First-principles data

With DFT (r2SCAN), we obtain for trigonal Zr18K8N27 (P-3m1) a density of 5.02 g/cm³, an energy above competing phases of 18 meV/atom, a cohesive energy of 6.04 eV/atom and a states at Fermi level of 0.28 per eV per atom.
With DFT (PBEsol), we obtain for cubic RuWV2 (Fm-3m) a density of 11.80 g/cm³, an energy above competing phases of 34 meV/atom and a states at Fermi level of 0.44 per eV per atom.
Calculations on the (110) surface of Zr5Te4 (I4/m) with DFT (r2SCAN) yield an adsorption energy of whole NH3 in r2SCAN of -1.00 eV.
With r²SCAN+rVV10, we obtain for triclinic Be3Zn4H4Te5 (P1) a shear modulus of 26 GPa and a Young's modulus of 64 GPa.
Calculations on hexagonal InIrHo (P-62m) with DFT (r2SCAN) (remark: 4f moments left out) yield a net magnetic moment of 0.00 μB per atom.
With DFT (r2SCAN), we obtain for cubic Ru2VSc (Fm-3m) a bulk modulus of 210 GPa.
Calculations on tetragonal Al3GaSb2As2 (P-4m2) with HSE06 with spin-orbit coupling yield an excess of the least direct gap over the band gap by HSE06 with spin-orbit coupling of 0.02 eV and a narrowing of HSE06's band gap by spin-orbit coupling of 0.22 eV.
With r²SCAN+U, we obtain for Sr16Co7PdMo8O48 (P-1) a formation energy of -2.47 eV per atom.
Calculations on trigonal Cd2TeS (P3m1) with r²SCAN+rVV10 yield a bulk modulus of 50 GPa.
Calculations on orthorhombic PdNi5 (Cmmm) with DFT (r2SCAN) yield a volume of 11.3 Å³ per atom.
With r²SCAN+rVV10, we obtain for monoclinic RbSbO2 (C2/c) a net magnetic moment of 0.00 μB per atom.
With DFT (r2SCAN), we obtain for the (10-10) facet of hexagonal MgSc2N (P6_3/mmc) a work function of 3.39 eV.
Calculations on the (21-30) facet of hexagonal copper(II) metasilicate (P-62m) with r²SCAN+U+rVV10 yield a surface energy of 0.28 J/m².
Calculations on tetragonal GaLa2Ca (P4/mmm) with DFT (r2SCAN) yield a density of 5.28 g/cm³, an energy above competing phases of 158 meV/atom, a cohesive energy of 3.43 eV/atom and a states at Fermi level of 0.91 per eV per atom.
Calculations on hexagonal Ta4ThS8 (P6_3/mmc) with DFT (r2SCAN) yield a formation energy of -1.48 eV per atom.
Calculations on orthorhombic SiTeS (Pnnn) with r²SCAN+D4 yield a density of 3.44 g/cm³ and an energy above competing phases of 32 meV/atom.
Calculations on MgCdSiS4 (I-4) with r²SCAN+rVV10 yield a density of 3.13 g/cm³, an energy above competing phases of 58 meV/atom and a cohesive energy of 3.90 eV/atom.
With DFT (r2SCAN), we obtain for trigonal Ta2Sr4S9 (P321) a formation energy of -1.83 eV per atom.
With DFT (r2SCAN), we obtain for the (112) facet of orthorhombic Nb3B4 (Immm) a surface energy of 2.78 J/m².
Calculations on monoclinic Zr5Pb6Se16 (C2/m) with rev-vdW-DF2 yield a calculated band gap of 0.00 eV.
Calculations on trigonal Sc5PbB8Bi (P3m1) (spin-unpolarized) with r²SCAN+rVV10 yield a density of 6.01 g/cm³, a cohesive energy of 5.89 eV/atom and a states at Fermi level of 0.455 per eV per atom.
With r²SCAN+rVV10, we obtain for tetragonal SnAg2Na4Cl8 (I4/mmm) a net magnetic moment of 0.00 μB per atom.
With DFT (r2SCAN), we obtain for hexagonal ReV2N3 (P-6m2) a bulk modulus of 374 GPa.
Calculations on the (11-20) facet of hexagonal GaScO3 (P6_3cm) with DFT (r2SCAN) yield a semilocal electron affinity of 2.86 eV and a semilocal ionisation energy of 6.79 eV.
With DFT (PBEsol), we obtain for trigonal ReZr18Sc17 (P312) a volume of 22.4 Å³ per atom.
Calculations on delta-Al3Pd2 (P-3m1) with DFT (r2SCAN) yield a bulk modulus of 142 GPa.
Calculations on orthorhombic diantimony trioxide (Pccn) with G0W0 from r²SCAN (with r²SCAN's spin-orbit coupling added) yield a calculated least direct gap by G0W0 with spin-orbit coupling of 3.49 eV and a calculated excess of the least direct gap over the band gap by G0W0 with spin-orbit coupling of 0.00 eV.
With DFT (r2SCAN), we obtain for rhombohedral SnInNi2O6 (R3) a formation energy of -1.48 eV per atom.
With hybrid DFT (HSE06), we obtain for monoclinic dibarium titanate (P2_1/c) a calculated least direct gap of 5.86 eV and a calculated band gap with spin-orbit coupling of 5.73 eV.
Calculations on monoclinic Cr3RbO5 (P2_1/m) with DFT (r2SCAN) yield a shear modulus of 68 GPa and a Young's modulus of 171 GPa.
Calculations on tetragonal SnGe6Si (P-42m) with hybrid DFT (HSE06) yield a calculated least direct gap of 0.39 eV and a density of 5.06 g/cm³.
With DFT (r2SCAN), we obtain for WPt8Cu (I4/mmm) a shear modulus of 83 GPa and a Young's modulus of 225 GPa.